Calculated properties

Task: estimate the r²SCAN result for HfBaF$_6$ (R-3m).
Answer: mean atoms-in-molecules (AIM) charge on Ba 1.79 e, mean atoms-in-molecules (AIM) charge on Hf 2.90 e and mean atoms-in-molecules (AIM) charge on F -0.78 e